{"compound": "an adlayer of NO on Mo(321)", "system": "1.11 nm² cell", "method": "rev-vdW-DF2", "remark": "lies above a mixture of thinner and denser layers in rev-vdW-DF2", "mean adsorption energy per adsorbate (negative if bound) (6.3 per nm²) [eV]": -3.56, "mean adsorption energy per adsorbate (negative if bound) (12.6 per nm²) [eV]": -3.13}
{"compound": "C6H6-covered Si-terminated TiSi(210) surface (cell axes b < c < a)", "system": "cell cross-section 1.95 nm^2", "method": "optB88-vdW//rev-vdW-DF2", "remark": "not checked against measurements", "mean adsorption energy per adsorbate (negative if bound) (0.5 per nm²) [eV]": -0.74, "mean adsorption energy per adsorbate (negative if bound) (1.0 per nm²) [eV]": -0.74, "mean adsorption energy per adsorbate (negative if bound) (1.5 per nm²) [eV]": -0.74, "mean adsorption energy per adsorbate (negative if bound) (2.1 per nm²) [eV]": -0.76, "mean adsorption energy per adsorbate (negative if bound) (2.6 per nm²) [eV]": -0.74, "mean adsorption energy per adsorbate (negative if bound) (3.1 per nm²) [eV]": -0.73}
{"compound": "an adlayer of cod on Al-terminated θ-CuAl2(001)", "system": "1.46 nm² cell, cod: 1,5-cyclooctadiene", "method": "r2SCAN+rVV10//rev-vdW-DF2", "remark": "not checked against measurements", "mean adsorption energy per adsorbate (negative if bound) (0.7 per nm²) [eV]": -1.48, "mean adsorption energy per adsorbate (negative if bound) (2.7 per nm²) [eV]": -1.61}
{"compound": "CH3* on Ni-terminated δ-Ni2Si(100) (b < a < c)", "system": "cell cross-section 1.05 nm^2", "method": "rev-vdW-DF2", "remark": "not checked against measurements; the surface itself rearranges", "mean adsorption energy per adsorbate (negative if bound) (11.5 per nm²) [eV]": -1.47}
{"compound": "CH3 adsorbed on Ru(10-11)", "system": "cell cross-section 0.93 nm^2", "method": "r2SCAN+rVV10//rev-vdW-DF2", "remark": "at best metastable in rev-vdW-DF2; a forced packing, past saturation", "mean adsorption energy per adsorbate (negative if bound) (11.9 per nm²) [eV]": -1.57, "mean adsorption energy per adsorbate (negative if bound) (13.0 per nm²) [eV]": -1.38}
{"compound": "CO adlayer on Si-terminated RhSi(011), MnP structure type, axes chosen so that b < a < c", "system": "cell cross-section 1.58 nm^2", "method": "optB88-vdW//rev-vdW-DF2", "remark": "not checked against measurements; at best metastable in rev-vdW-DF2", "mean adsorption energy per adsorbate (negative if bound) (12.6 per nm²) [eV]": -0.70}
{"compound": "C6H6(ads) on TiN(100), mixed N–Ti termination", "system": "cell cross-section 1.07 nm^2", "method": "RPBE//rev-vdW-DF2", "remark": "not checked against measurements", "mean adsorption energy per adsorbate (negative if bound) (0.9 per nm²) [eV]": 0.36, "mean adsorption energy per adsorbate (negative if bound) (1.9 per nm²) [eV]": 0.47, "mean adsorption energy per adsorbate (negative if bound) (2.8 per nm²) [eV]": 0.43}
{"compound": "CO/NbSi2(10-12) adlayer system with Si termination", "system": "cell cross-section 1.53 nm^2", "method": "r2SCAN+rVV10//rev-vdW-DF2", "remark": "not checked against measurements; the surface itself rearranges; at best metastable in rev-vdW-DF2; a forced packing, past saturation", "mean adsorption energy per adsorbate (negative if bound) (13.7 per nm²) [eV]": -0.64}
{"compound": "an adlayer of C6H6 on Ru/Si-terminated CsCl-type RuSi(110)", "system": "1.7 nm² cell", "method": "rev-vdW-DF2", "remark": "not checked against measurements", "mean adsorption energy per adsorbate (negative if bound) (0.6 per nm²) [eV]": -0.74, "mean adsorption energy per adsorbate (negative if bound) (1.2 per nm²) [eV]": -0.66}
{"compound": "adsorbed C6H6 layer on Si-terminated h-MoSi2(10-11)", "system": "cell cross-section 1.07 nm^2", "method": "optB88-vdW//rev-vdW-DF2", "remark": "not checked against measurements; a forced packing, past saturation", "mean adsorption energy per adsorbate (negative if bound) (2.8 per nm²) [eV]": 0.24}
{"compound": "CH3(ads) on NiAl(110), mixed Al–Ni termination", "system": "cell cross-section 0.94 nm^2", "method": "r2SCAN+rVV10//rev-vdW-DF2", "remark": "not checked against measurements", "mean adsorption energy per adsorbate (negative if bound) (1.1 per nm²) [eV]": -1.69, "mean adsorption energy per adsorbate (negative if bound) (7.5 per nm²) [eV]": -1.68, "mean adsorption energy per adsorbate (negative if bound) (8.5 per nm²) [eV]": -1.70, "mean adsorption energy per adsorbate (negative if bound) (9.6 per nm²) [eV]": -1.59, "mean adsorption energy per adsorbate (negative if bound) (10.7 per nm²) [eV]": -1.45}
{"compound": "an adlayer of cod on Si-terminated PtSi(011) (axes b < a < c)", "system": "1.58 nm² cell, cod: 1,5-cyclooctadiene", "method": "r2SCAN+rVV10//rev-vdW-DF2", "remark": "not checked against measurements; lies above a mixture of thinner and denser layers in rev-vdW-DF2; may be too high, as it was run without spin", "mean adsorption energy per adsorbate (negative if bound) (1.3 per nm²) [eV]": -2.29}
{"compound": "CH3 adsorbed on Rh(211)", "system": "cell cross-section 1.07 nm^2", "method": "RPBE//rev-vdW-DF2", "remark": "the surface itself rearranges; at best metastable in rev-vdW-DF2", "mean adsorption energy per adsorbate (negative if bound) (14.1 per nm²) [eV]": -0.68}
{"compound": "an adlayer of vtms on Cu(111)", "system": "0.9 nm² cell, vtms: vinyltrimethylsilane, SiC5H12", "method": "r2SCAN+rVV10//rev-vdW-DF2", "remark": "not checked against measurements; at best metastable in rev-vdW-DF2", "mean adsorption energy per adsorbate (negative if bound) (3.3 per nm²) [eV]": -0.63}
{"compound": "CH2CHCHCH2 adsorbed on Ir(211)", "system": "cell cross-section 1.09 nm^2", "method": "optB88-vdW//rev-vdW-DF2", "remark": "a forced packing, past saturation", "mean adsorption energy per adsorbate (negative if bound) (4.6 per nm²) [eV]": -1.48, "mean adsorption energy per adsorbate (negative if bound) (5.5 per nm²) [eV]": -0.77}
{"compound": "AlCl adsorbed on Co(0001)", "system": "cell cross-section 0.85 nm^2", "method": "RPBE//rev-vdW-DF2", "remark": "not checked against measurements; at best metastable in rev-vdW-DF2; a forced packing, past saturation", "mean adsorption energy per adsorbate (negative if bound) (12.9 per nm²) [eV]": -0.97}
{"compound": "overlayer of NH3 species on the ScSi(010) slab terminated by both Sc and Si atoms (bulk axes c < a < b)", "system": "cell cross-section 1.16 nm^2", "method": "optB88-vdW//rev-vdW-DF2", "remark": "not checked against measurements; the program warned about an electronic state", "mean adsorption energy per adsorbate (negative if bound) (5.2 per nm²) [eV]": -1.01, "mean adsorption energy per adsorbate (negative if bound) (6.9 per nm²) [eV]": -0.98, "mean adsorption energy per adsorbate (negative if bound) (7.7 per nm²) [eV]": -0.86}
{"compound": "adlayer of CH3 on Si-terminated IrSi(011) (axes b < a < c)", "system": "cell cross-section 1.57 nm^2", "method": "rev-vdW-DF2", "remark": "not checked against measurements", "mean adsorption energy per adsorbate (negative if bound) (0.6 per nm²) [eV]": -2.70, "mean adsorption energy per adsorbate (negative if bound) (2.5 per nm²) [eV]": -2.71, "mean adsorption energy per adsorbate (negative if bound) (5.1 per nm²) [eV]": -2.67, "mean adsorption energy per adsorbate (negative if bound) (6.4 per nm²) [eV]": -2.51, "mean adsorption energy per adsorbate (negative if bound) (7.6 per nm²) [eV]": -2.38, "mean adsorption energy per adsorbate (negative if bound) (8.9 per nm²) [eV]": -2.25}
{"compound": "NO* on Si-terminated tetragonal WSi2(112)", "system": "cell cross-section 1.24 nm^2", "method": "rev-vdW-DF2", "remark": "not checked against measurements", "mean adsorption energy per adsorbate (negative if bound) (0.8 per nm²) [eV]": -2.66}
{"compound": "an adlayer of NH3 on Al-terminated RuAl(100)", "system": "1.07 nm² cell", "method": "optB88-vdW//rev-vdW-DF2", "remark": "not checked against measurements", "mean adsorption energy per adsorbate (negative if bound) (0.9 per nm²) [eV]": -0.92, "mean adsorption energy per adsorbate (negative if bound) (3.7 per nm²) [eV]": -0.82}
{"compound": "CH3/CoSi2(111) adlayer system with Si termination", "system": "cell cross-section 1.12 nm^2", "method": "r2SCAN+rVV10//rev-vdW-DF2", "remark": "not checked against measurements; the surface itself rearranges; at best metastable in rev-vdW-DF2; a forced packing, past saturation", "mean adsorption energy per adsorbate (negative if bound) (13.5 per nm²) [eV]": -1.10}
{"compound": "an adlayer of C6H6 on Si-terminated C54-TiSi2(111)", "system": "1.82 nm² cell", "method": "r2SCAN+rVV10//rev-vdW-DF2", "remark": "not checked against measurements", "mean adsorption energy per adsorbate (negative if bound) (0.6 per nm²) [eV]": -0.49, "mean adsorption energy per adsorbate (negative if bound) (1.1 per nm²) [eV]": -0.49, "mean adsorption energy per adsorbate (negative if bound) (1.7 per nm²) [eV]": -0.50, "mean adsorption energy per adsorbate (negative if bound) (2.2 per nm²) [eV]": -0.52, "mean adsorption energy per adsorbate (negative if bound) (3.3 per nm²) [eV]": -0.29}
{"compound": "an adlayer of CH3 on Al-terminated γ-TiAl(110)", "system": "1.37 nm² cell", "method": "optB88-vdW//rev-vdW-DF2", "remark": "not checked against measurements; the surface itself rearranges; at best metastable in rev-vdW-DF2", "mean adsorption energy per adsorbate (negative if bound) (8.8 per nm²) [eV]": -1.93, "mean adsorption energy per adsorbate (negative if bound) (11.7 per nm²) [eV]": -1.80, "mean adsorption energy per adsorbate (negative if bound) (14.6 per nm²) [eV]": -1.37}
{"compound": "adsorption layer of NO on the (10-11) facet of epsilon-phase TaN with nitrogen termination", "system": "cell cross-section 1.12 nm^2", "method": "optB88-vdW//rev-vdW-DF2", "remark": "not checked against measurements; the surface itself rearranges", "mean adsorption energy per adsorbate (negative if bound) (5.4 per nm²) [eV]": -3.48}
{"compound": "adlayer of iPr-dad on Si-terminated NiSi2(111)", "system": "1.54 nm² cell, iPr-dad: 1,4-diisopropyl-1,4-diazabutadiene", "method": "optB88-vdW//rev-vdW-DF2", "remark": "not checked against measurements", "mean adsorption energy per adsorbate (negative if bound) (0.7 per nm²) [eV]": -2.84, "mean adsorption energy per adsorbate (negative if bound) (1.3 per nm²) [eV]": -2.95, "mean adsorption energy per adsorbate (negative if bound) (2.0 per nm²) [eV]": -2.24}
{"compound": "AlCl(ads) on CoAl(110), mixed Al–Co termination", "system": "cell cross-section 0.91 nm^2", "method": "optB88-vdW//rev-vdW-DF2", "remark": "not checked against measurements; lies above a mixture of thinner and denser layers in rev-vdW-DF2", "mean adsorption energy per adsorbate (negative if bound) (2.2 per nm²) [eV]": -2.94, "mean adsorption energy per adsorbate (negative if bound) (3.3 per nm²) [eV]": -2.96, "mean adsorption energy per adsorbate (negative if bound) (4.4 per nm²) [eV]": -2.98, "mean adsorption energy per adsorbate (negative if bound) (5.5 per nm²) [eV]": -3.00}
{"compound": "NH3(ads) on Al3Sc(111), mixed Al–Sc termination", "system": "cell cross-section 1.16 nm^2", "method": "RPBE//rev-vdW-DF2", "remark": "not checked against measurements", "mean adsorption energy per adsorbate (negative if bound) (0.9 per nm²) [eV]": -0.65, "mean adsorption energy per adsorbate (negative if bound) (3.4 per nm²) [eV]": -0.51, "mean adsorption energy per adsorbate (negative if bound) (4.3 per nm²) [eV]": -0.33, "mean adsorption energy per adsorbate (negative if bound) (5.2 per nm²) [eV]": -0.20}
{"compound": "an adlayer of NH3 on Mo/N-terminated β-Mo2N(001)", "system": "1.08 nm² cell", "method": "RPBE//rev-vdW-DF2", "remark": "not checked against measurements; at best metastable in rev-vdW-DF2", "mean adsorption energy per adsorbate (negative if bound) (9.3 per nm²) [eV]": -0.12}
{"compound": "AlCl(ads) on RhAl(110), mixed Al–Rh termination", "system": "cell cross-section 1.01 nm^2", "method": "r2SCAN+rVV10//rev-vdW-DF2", "remark": "not checked against measurements", "mean adsorption energy per adsorbate (negative if bound) (1.0 per nm²) [eV]": -3.56, "mean adsorption energy per adsorbate (negative if bound) (3.0 per nm²) [eV]": -3.60, "mean adsorption energy per adsorbate (negative if bound) (4.0 per nm²) [eV]": -3.60, "mean adsorption energy per adsorbate (negative if bound) (4.9 per nm²) [eV]": -3.57, "mean adsorption energy per adsorbate (negative if bound) (5.9 per nm²) [eV]": -3.56, "mean adsorption energy per adsorbate (negative if bound) (6.9 per nm²) [eV]": -3.50}
{"compound": "AlCl adsorbed on W(110)", "system": "cell cross-section 1.14 nm^2", "method": "RPBE//rev-vdW-DF2", "remark": "not checked against measurements; lies above a mixture of thinner and denser layers in rev-vdW-DF2", "mean adsorption energy per adsorbate (negative if bound) (3.5 per nm²) [eV]": -2.55, "mean adsorption energy per adsorbate (negative if bound) (5.3 per nm²) [eV]": -2.57, "mean adsorption energy per adsorbate (negative if bound) (11.4 per nm²) [eV]": -2.07}
{"compound": "CO/Mo5Si3(110) adlayer system with Si termination", "system": "cell cross-section 1.01 nm^2", "method": "optB88-vdW//rev-vdW-DF2", "remark": "not checked against measurements", "mean adsorption energy per adsorbate (negative if bound) (11.9 per nm²) [eV]": -0.84}
{"compound": "an adlayer of NO on Al/Ir-terminated IrAl(110)", "system": "1.02 nm² cell", "method": "optB88-vdW//rev-vdW-DF2", "remark": "not checked against measurements; lies above a mixture of thinner and denser layers in rev-vdW-DF2", "mean adsorption energy per adsorbate (negative if bound) (8.8 per nm²) [eV]": -1.56}